| crystal | space group | system | method | remark | result |
|---|---|---|---|---|---|
| bond-cleaving attack of water, assisted by H₃PO₄, on the Si–N bond of the SiON cluster model Si(OSiH₃)(NH₂)₂-NHSiH₃ in the aqueous phase | - | 3 additional explicit H₂O, etchant at 1 mol L⁻¹, associative reaction path | LC-ωPBE-D3(BJ)/SMD//B3LYP-D4 | this method missed its lab check; no saddle was found, so a constrained structure stands in for it | free energy of the Si–O bond-forming transition state TS1 relative to the isolated reactants at 25 °C 10.3 kJ/mol |
| R3m-phase InGaZnO₄ doped on the Zn site at Ti/(Ti + Zn) = 25 at.% (3.1×10²¹ Ti atoms/cm³) | - | crystalline, Ga and Zn in distinct layers, ordered neutral dopants, lattice constants fixed at pristine r2SCAN values, dopant site symmetry m, SOC neglected | LAK on r2SCAN geometries | the same calculation in HSE06 missed its lab check; another form is close in energy, and other methods may prefer it | electron optical effective mass 0.656 m_e; ħω_p 2.54 eV |
| amorphous In-Ga-Zn-O (In:Ga:Zn = 1:3:6) | - | Ga atom (bonded to 4 O; 2.94 Å from the defect) at interstitial H (charge -1; as H on metal; nearest metals Zn at 1.6 Å, Zn at 1.8 Å, Zn at 2.6 Å, Ga at 2.9 Å and Ga at 3.4 Å) | r²SCAN | such values missed their lab check; a learned potential made the glass; usually not the lowest form at this charge; includes a lasting rearrangement of the glass; the sign means little, as η is near 1 | C_Q (e²qQ/h) of ⁷¹Ga 15.0 MHz; quadrupole asymmetry parameter η 0.90 |
| α-quartz GeO₂ | P3₁21, no. 152 | Sᵢ diffusion, path: the lowest for long-range travel, charge +2 | r²SCAN | a rival form or path lies close; not checked against measurements | lowest principal value of the elastic dipole difference, saddle point minus orientation-averaged ground state (positive = expansive) -7.6 eV; middle principal value of the elastic dipole difference between the transition state and the orientational average of the ground state, positive for expansion -3.0 eV; ΔP_max, largest principal elastic dipole of the transition state after subtracting the orientation-averaged ground-state dipole (positive for dilatation of the crystal) 4.2 eV |
| Ni₂Si | Pnma, no. 62 | free-standing 1.23 nm thick (100) film, 30-atomic-layer slab with two Ni-terminated surfaces, each cleaved 0.63 Å above the underlying Ni layer | RPBE on rescaled r2SCAN geometries | - | N(E_F) 0.551 states/(eV atom) |
| a 2-atom Zn cluster on monolayer MoS2 | - | lowest form found, unreacted with the surface | rev-vdW-DF2 | the same calculation in r2SCAN+rVV10 missed its lab check | E_b = [n E_adatom/slab − E_cluster/slab − (n − 1) E_slab]/n 0.05 eV; E_detach (one atom to an isolated adatom) 0.11 eV; formation energy per metal atom (reference: bulk metal) 0.89 eV; average energy per atom needed to remove all atoms of the cluster from the surface to vacuum as free atoms 0.21 eV |
| an O vacancy with added S near the interface of amorphous Al2O3 on amorphous InGaZnO4 | - | 5.1 Å into the amorphous Al2O3 from interface 1 | r²SCAN | one site in one model; one charge is only metastable; the glass itself may hold the carrier; the passivant doesn't stay bonded at the defect; the defect moves or rebonds away from this site; includes a wider rearrangement of the stack; the same calculation in HSE06 missed its lab check | E_t − E_v (+5/+4), a-InGaZnO₄ -0.48 eV |
| CCHCHC(C)C* → CCHCHCC* + C* on O/Ir(211) (O precoverage = 3.7 nm⁻²) | - | slab cell with a surface area of 1.09 nm² | harmonic transition-state theory on rev-vdW-DF2 | this method missed its lab check on clean surfaces' barriers; the layer rearranges into a higher form than its reference, and a lower one may exist | log10 of the forward rate coefficient in s⁻¹ at 200 °C -0.8; log10 of the forward rate coefficient in s⁻¹ at 300 °C 1.7; log10 of the forward rate coefficient in s⁻¹ at 400 °C 3.5; log10 of the site-normalized backward rate constant in s⁻¹ at unit coverages, 300 °C -0.5 |
| Cu₂O | Pn3̄m, no. 224 | Zn–H complex (Zn_Cu–Hᵢ), charge 0, C1 but nearly Cs symmetry, local vibrational mode: the 2nd highest of 3 | RPBE at r2SCAN's lattice | the structure may be metastable in r2SCAN | harmonic vibrational wavenumber 757 cm-1 |
| In-Ga-O in the amorphous phase (In:Ga at. ratio 3:1) | - | In atom (neighbours O at 2.08, 2.13, 2.17, 2.19, 2.42 and 2.44 Å; nearest metal In at 3.27 Å; 2.18 Å from the defect) at an O vacancy (charge +2; the missing O was bonded to 4 In; nearest metals In at 2.1 Å, In at 2.2 Å, In at 2.4 Å, In at 2.6 Å and In at 3.5 Å) | HSE06 on r2SCAN geometries | such values missed their lab check, which had only other elements; a learned potential made the glass; the structure isn't a minimum in HSE06 | quadrupole coupling constant C_Q of ¹¹⁵In 311 MHz; quadrupole asymmetry parameter η 0.43 |
| amorphous In-Ga-Zn oxide (In:Ga:Zn = 2:1:3) | - | Ga atom (bonded to 4 O at 1.82 to 1.89 Å) (the lower in coupling of 2 such), defect-free, quenched sample 3 | r²SCAN | such values missed their lab check; a learned potential made the glass | C_Q (e²qQ/h) of ⁷¹Ga -21.9 MHz; quadrupole asymmetry parameter η 0.88 |
| adsorbate-free Si(111) (2×2) surface with adatoms and rest atoms | - | surface Si atom (bonded to 3 Si, and to Cl of the adsorbate; 0.2 Å above the adsorbate-free surface's top heavy atom) beside reacted HCl (split into Cl (on Si) and H (on Si)), adsorption density 0.65 nm⁻² | PBEsol ΔSCF on r2SCAN+rVV10 geometries | the real surface's full reconstruction is left out; other products may be lower | Si 2p3/2 binding energy (referenced to the vacuum level of the adsorbate-free surface, calibrated to one measured line) 105.13 eV; E_B(Si 2p3/2) − E_B(substrate Si 2p3/2) 0.91 eV |